Simulation summary

* monoclinic hafnium dioxide, complex of a substitutional Nb impurity at the Hf site and an O monovacancy, lowest formation energy configuration for each q: r2SCAN (remark: the supercell may bias an open shell's anisotropy; not checked against measurements) minimum principal component of the elastic dipole tensor, charge state -1, Fermi level at the valence band maximum (positive for expansion) -1.7 eV, intermediate principal value of the force dipole tensor (elastic dipole, positive for dilation of the crystal) in the -1 charge state, EF at the valence band top -1.0 eV, maximum principal elastic dipole, charge -1, EF − E_VBM = 0 (positive for expansion) 4.0 eV
* bare anatase TiO2(101), Cl atom (in Cl3Si; bonded to Si) of reacted SiCl4 (split into Cl3Si (on O and Ti) and Cl (on Ti)), coverage 0.86 per nm²: PBEsol ΔSCF on r2SCAN+rVV10 geometries (remark: its lab check passed, but had no case like this; other products may be lower) Cl 2p3/2 binding energy (referenced to the vacuum level of the adsorbate-free surface, calibrated to one measured line) 205.47 eV
* isolated In adatom on Ni(111): transition-state theory on r2SCAN+rVV10 with RPBE's prefactor (remark: this method missed its lab check on barriers; only a scale, as the barrier is under 3 kT) single-path hopping rate in the most favourable direction at 25 °C 1.2e+11 s⁻¹, single-path hopping rate in the most favourable direction at 100 °C 1.7e+11 s⁻¹, single-path hopping rate in the most favourable direction at 250 °C 2.7e+11 s⁻¹, single-path hopping rate in the most favourable direction at 400 °C 3.4e+11 s⁻¹
* bare TiN(100) modified by 3:1 F-for-N replacement (2.8/nm²), recoil ejection of F from the surface, F recoil perpendicular to and away from the surface, site 2.13 Å below the outermost atom, 4 F–Ti surface bonds, cell area 0.71 nm², 0 K: r2SCAN molecular dynamics (remark: not checked against measurements; the fragment may still share charge with the slab where its flight was stopped; a weaker kick sends it skimming sideways, and might free it in the end) recoil energy at the ejection threshold 7.58 eV, threshold recoil energy normalized to the frozen-atom removal energy 1.23
* Si22C22O33H66 supercell representing low-k OSG (SiCOH) with one terminal methyl per Si, reaction Si-CH3 + H2S → Si-SH + CH4 of one molecule with one Si-CH3 bond, for one 1.84 Å Si–C bond selected for low transition-state energy, attacked Si coordinated by 3 O and 1 C, leaving C by 3 H and 1 Si, at 111°, 111° and 112° to the breaking bond: r2SCAN+rVV10 (remark: this method missed its lab check on reaction energies; the glass is a bond-switching model) reaction energy (relative to the gas-phase molecule and pristine glass, by-product in the gas phase, negative if exothermic) -0.69 eV
* amorphous 3:2:1 indium-gallium-zinc oxide, In atom (bonded to 6 O at 2.09 to 2.36 Å) (the higher in coupling of 2 such), non-defective cell, melt-quench realization 5: r2SCAN (remark: such values missed their lab check, which had only other elements; a learned potential made the glass) quadrupole coupling constant C_Q of ¹¹⁵In -210 MHz, asymmetry ηQ of the quadrupole coupling tensor 0.74
* amorphous InZnO_x (In/Zn = 1/5), O atom (neighbours Zn at 1.97 Å (which has 4 O), Zn at 2.02 Å (4 O), Zn at 2.02 Å (4 O), In at 2.14 Å (5 O)), non-defective cell, melt-quench realization 4, spectrum broadened by 1 eV, photon energies calibrated using the experimental ZnO peak: r2SCAN with a full core hole (remark: not checked against measurements; a learned potential made the glass) O K-edge XANES peak height (absolute cross section, peak 1 of 3) 1.01 Mb, O K-edge XAS intensity at the top of peak 2 of 3 (as a cross section) 0.73 Mb, O K-edge XANES peak cross-section (peak 3 of 3) 0.61 Mb
* clean 4H-SiC (11-20), Si atom (in SiH3; bonded to 3 H, and to C of the surface) of reacted SiH4 (split into SiH3 (on C) and H (on Si)), coverage 0.93 × 10¹⁴ cm⁻²: HSE06 ΔSCF on r2SCAN+rVV10 geometries (remark: its lab check passed, but had no case like this; other products may be lower) Si 2p3/2 binding energy (referenced to the vacuum level of the adsorbate-free surface, calibrated to one measured line) 106.59 eV, silicon 2p3/2 core-electron binding energy shift (ΔCEBE) from the same level in the substrate 1.03 eV
* Zr substituting for Ni in amorphous Ni60Nb40, site-averaged: r2SCAN (remark: not checked against measurements; a learned potential made the glass; only 2 sites gave a value) E_sub with μ_Zr and μ_Ni set to the bulk elements 1.05 eV
* aqueous-phase reaction between S(O)2(OH)(OOH) and Ge(OH)3(SiH3) forming H2SO4 and Ge(OH)3(OSiH3), in pure water, 1 M undissociated molecules, continuum solvation only: PBE0-D3(BJ)/SMD//B3LYP-D4 (remark: checked against only a few measurements) change in Gibbs energy on reaction at 25 °C -447.0 kJ/mol
* GeH2(OH)-SiH3 + NH4⁺/F⁻ (aqueous Ge–Si cleavage, SiGe cluster model), reactants plus 3 explicit H2O, preformed etchant complex conc. 1 M, associative mechanism: PBE0-D3(BJ)/SMD//B3LYP-D4 (remark: this method missed its lab check; ωB97M-V's barriers for Ge and SiGe are far above those from measured etch rates) Δ‡G at 25 °C (greatest increase from the reactants or any preceding local minimum) 135.0 kJ/mol, log10 of the pseudo-first-order Eyring rate constant per bond in s⁻¹ at 25 °C and 1 mol/L preassociated etchant -10.9
* reaction Mo(CH2CHCH2)Cp(CO)2* → Mo(CH2CCH2)Cp(CO)2* + H* on Mo(321): harmonic transition-state theory on rev-vdW-DF2 (remark: this method missed its lab check on barriers; an adsorbate's ring lies on the surface, and has nearly left its metal; the barrier may be too low, as DFT didn't follow the whole path; the barrier may be far too high, as the path may not begin at the reactant's lowest pose) log10 of the rate constant of the forward reaction in s⁻¹ at 200 °C 4.5, log10 of the rate constant of the forward reaction in s⁻¹ at 300 °C 6.1, log10 of the rate constant of the forward reaction in s⁻¹ at 400 °C 7.1
* a-SiO2 with F coverage of 4.1 nm⁻², O atom (bonded to H and P; donating an H bond to F) of intact adsorbed BuPO3H2, coverage 0.69 × 10¹⁴ cm⁻²: HSE06 ΔSCF on r2SCAN+rVV10 geometries (remark: not checked against measurements; one small patch, and a learned potential made the glass; the surface is metastable, as it has a lower form) core-level O 1s binding-energy shift (relative to O bonded to H and P in gaseous BuPO3H2) 0.97 eV
* intermediate in the aqueous cleavage of the Si-O bond of Si(CH3)2(OH)-OSi(OH)3 (a cluster model of a low-k organosilicate) by H3PO4 with H3O⁺, 3 further explicit waters, etchant at 1 mol/L, its parts already together, associative path; at this point: adduct: B3LYP-D4/C-PCM internuclear distance of the scissile Si–O bond to the leaving group 1.657 Å
* amorphous InZnO_x (In/Zn = 5/1), O atom (bonded to 3 In and 1 Zn; 2.91 Å from the defect) at an O vacancy with one H 4.1 Å away (charge +1; as H on metal; the missing O was bonded to 4 In; the metals nearest to the vacant site are In at 2.2 Å, In at 2.3 Å, In at 2.5 Å, In at 2.7 Å and Zn at 2.9 Å): LAK on r2SCAN geometries (remark: such values missed their lab check; a learned potential made the glass) C_Q(¹⁷O) 4.76 MHz
* β-Si3N4(0001) with surface densities of 6.0 nm⁻² for NH2 and 6.0 nm⁻² for NH, band of the symmetric N-C stretch of CH3 bonded to N (2 modes per cell) at the reacting site after the step N-H* + HfCp(NMe2)3 → N-Hf(C5H5)(NMe2)2* + HNMe2, cell area 1.5 nm²: r2SCAN+rVV10 (remark: such values missed their lab check in r2SCAN+rVV10; the product may have lower forms) intensity-weighted ⟨ν̃_harm⟩ 968 1/cm, harmonic vibrational frequency upon H-to-D isotopic substitution 836 1/cm
* V_O–H complex near the o-Hf0.5Zr0.5O2(100)/a-SiO2 interface, orthorhombic Hf0.5Zr0.5O2 side, distance to interface 1 = 5.9 Å: HSE06 (remark: one site in one model; the passivant doesn't stay bonded at the defect; its depth differs with its charge) M_tot (spin) for charge state +2 1 Bohr magnetons, d(H–O), shortest bond of the H atom, q = +2 0.967 Å, Q(H) from IAO analysis, charge state +2 0.36 e, largest local magnetic moment by Hirshfeld analysis, on Zr, charge state +2 0.29 Bohr magnetons
* CoSi2 (Fm-3m), Sb on Si's site near Si on Co's site: RPBE (remark: not checked against measurements; probably only metastable against splitting into two defects) ΔEf relative to substitutional Sb on the Co sublattice -0.17 eV
* gaseous SeMeCl, name: chloro(methyl)selenium: G0W0@ωB97X-D3(BJ)//ωB97X-D3(BJ) ionization energy of occupied level 1, counted from the highest, degenerate levels grouped 8.9 eV, ionization energy of occupied level 2, counted from the highest, degenerate levels grouped 11.2 eV, ionization energy of occupied level 3, counted from the highest, degenerate levels grouped 12.4 eV, ionization energy of occupied level 4, counted from the highest, degenerate levels grouped 12.8 eV, ionization energy of occupied level 5, counted from the highest, degenerate levels grouped 13.8 eV, ionization energy of occupied level 6, counted from the highest, degenerate levels grouped 15.5 eV
* amorphous In-Ga-Zn oxide (In:Ga:Zn = 4:1:1), Zn atom (neighbours O at 1.89, 2.00, 2.02 and 2.06 Å; nearest metal In at 2.98 Å; 3.1 Å from the defect) at an O vacancy (charge +2; the missing O was bonded to 2 In and 1 Ga; nearest metals In at 2.0 Å, Ga at 2.1 Å, In at 2.7 Å, Zn at 3.1 Å and Ga at 3.1 Å): r2SCAN (remark: such values missed their lab check; a learned potential made the glass) C_Q (e²qQ/h) of ⁶⁷Zn 30.8 MHz, asymmetry ηQ of the quadrupole coupling tensor 0.30
* silicon dangling bond with two Si neighbors and one O neighbor, near the interface between Si(001) and HfSiO4, 0.6 Å into the Si from interface 2, the lower (001) face of Si against HfSiO4, total charge 0, reaction: Si-H + HF → Si-F + H2: HSE06 + transition-state theory with a kT/h prefactor (remark: one path at one site in one model; an end point may not be fully relaxed; more than one step, with one saddle converged; HSE06 and r2SCAN have different tops; not checked against measurements) log10 k_−1 (k_−1 in s⁻¹, reverse step, ZPE-corrected) at 125 °C -8.0, log10 k_−1 (k_−1 in s⁻¹, reverse step, ZPE-corrected) at 400 °C 0.7
* polar orthorhombic (Pca21) HfO2 with Ce on 12.5% of the cation sites, clamped to the polar phase's (111) plane at -2% biaxial strain, in its own lowest orientation, one quasi-random Hf28Ce4O64 cell: r2SCAN (remark: not checked against measurements) theoretical VBM–CBM gap (counting any defect levels) 2.34 eV
* TiAlN2 (I41/amd), substitutional Sb impurity at the N site, atomically ordered alloy: RPBE on r2SCAN geometries (remark: not checked against measurements) dissolution energy of Sb with bulk Sb and N2 as reference states 11.22 eV
* V_O near the orthorhombic HfO2(100)/amorphous Al2O3 interface, o-HfO2, d = 2.1 Å from interface 2, 3 Hf neighbours: HSE06 (remark: one site in one model; this method missed its lab check) A_iso(177Hf) of the atom with the highest spin population, q = +1 347.5 MHz